crystal, symmetry, method, result
orthorhombic CaPtGa₄, Cmcm, DFT-r2SCAN, interband contribution to ε_2 at 0.5 eV 85; interband contribution to ε_2 at 0.75 eV 63; interband contribution to ε_2 at 1 eV 41; interband contribution to ε_2 at 1.25 eV 29; interband contribution to ε_2 at 1.5 eV 31; interband contribution to ε_2 at 2 eV 21
rhombohedral Sc₂MgZr, R3m, DFT-r2SCAN, interband contribution to ε_2 at 3 eV 9.8; interband contribution to ε_2 at 5 eV 5.2
Sr2AgAuP2, P-6m2, DFT-r2SCAN, interband contribution to ε_2 at 3 eV 13; interband contribution to ε_2 at 5 eV 7.4
monoclinic Ti₄RhIr, C2/m, DFT-r2SCAN, interband contribution to ε_2 at 3 eV 16; interband contribution to ε_2 at 5 eV 12
rhombohedral CaPdZnGa, R3m, DFT-r2SCAN, interband contribution to ε_2 at 0.5 eV 55; interband contribution to ε_2 at 0.75 eV 31; interband contribution to ε_2 at 1 eV 25; interband contribution to ε_2 at 1.25 eV 15; interband contribution to ε_2 at 1.5 eV 11; interband contribution to ε_2 at 2 eV 7.2
orthorhombic Mn₂GaAl, Pmmm, DFT-r2SCAN, interband contribution to ε_2 at 0.5 eV 45; interband contribution to ε_2 at 0.75 eV 43; interband contribution to ε_2 at 1 eV 35; interband contribution to ε_2 at 1.25 eV 29; interband contribution to ε_2 at 1.5 eV 21; interband contribution to ε_2 at 2 eV 16
orthorhombic YbPtIn₄, Cmcm, DFT-r2SCAN, interband contribution to ε_2 at 3 eV 12; interband contribution to ε_2 at 5 eV 4.6
hexagonal Cu₆GaSi, P6̄m2, DFT-r2SCAN, interband contribution to ε_2 at 0.5 eV 113; interband contribution to ε_2 at 0.75 eV 43; interband contribution to ε_2 at 1 eV 16; interband contribution to ε_2 at 1.25 eV 8.8; interband contribution to ε_2 at 1.5 eV 6.3; interband contribution to ε_2 at 2 eV 4.4
orthorhombic Mg₃Pd₄Au, Pmmm, DFT-r2SCAN, interband contribution to ε_2 at 3 eV 7.9; interband contribution to ε_2 at 5 eV 4.7
tetragonal ScHfNb, P4/nmm, DFT-r2SCAN, interband contribution to ε_2 at 3 eV 13; interband contribution to ε_2 at 5 eV 11
orthorhombic Sr₂Au₂Sn, Immm, DFT-r2SCAN, interband contribution to ε_2 at 3 eV 5.5; interband contribution to ε_2 at 5 eV 5.2
YPtSn, P-62m, DFT-r2SCAN, interband contribution to ε_2 at 3 eV 18; interband contribution to ε_2 at 5 eV 8.7
trigonal MoGaGe, P3₂12, DFT-r2SCAN, interband contribution to ε_2 at 3 eV 20; interband contribution to ε_2 at 5 eV 19
tetragonal Y₂PtGa₈, P4/mmm, DFT-r2SCAN, interband contribution to ε_2 at 3 eV 15; interband contribution to ε_2 at 5 eV 7.5
YZnGa, Immm, DFT-r2SCAN, interband contribution to ε_2 at 0.5 eV 59; interband contribution to ε_2 at 0.75 eV 20; interband contribution to ε_2 at 1 eV 17; interband contribution to ε_2 at 1.25 eV 18; interband contribution to ε_2 at 1.5 eV 26; interband contribution to ε_2 at 2 eV 12
tetragonal Pd₄BiAs₂, P4₂/mnm, DFT-r2SCAN, interband contribution to ε_2 at 3 eV 12; interband contribution to ε_2 at 5 eV 9.1
rhombohedral La₆RhIr₂Pt, R3, DFT-r2SCAN, interband contribution to ε_2 at 3 eV 14; interband contribution to ε_2 at 5 eV 8.3
tetragonal Sr₂Co₄GaSi₃, P4mm, DFT-r2SCAN, interband contribution to ε_2 at 3 eV 12; interband contribution to ε_2 at 5 eV 5.7
monoclinic BiInSe₂, C2/m, r²SCAN+rVV10, interband contribution to ε_2 at 3 eV 13; interband contribution to ε_2 at 5 eV 7.2
LaScCu2, P4/mmm, DFT-r2SCAN, interband contribution to ε_2 at 3 eV 10; interband contribution to ε_2 at 5 eV 7.3
tetragonal ZrTaAu, P4/nmm, DFT-r2SCAN, interband contribution to ε_2 at 3 eV 20; interband contribution to ε_2 at 5 eV 14
monoclinic La₂IrSi, P2₁/m, DFT-r2SCAN, interband contribution to ε_2 at 0.5 eV 49; interband contribution to ε_2 at 0.75 eV 29; interband contribution to ε_2 at 1 eV 25; interband contribution to ε_2 at 1.25 eV 25; interband contribution to ε_2 at 1.5 eV 21; interband contribution to ε_2 at 2 eV 16
La2RhSn6, Amm2, DFT-r2SCAN, interband contribution to ε_2 at 3 eV 16; interband contribution to ε_2 at 5 eV 8.0
orthorhombic Sc₅MoRu₆, Immm, DFT-r2SCAN, interband contribution to ε_2 at 3 eV 19; interband contribution to ε_2 at 5 eV 15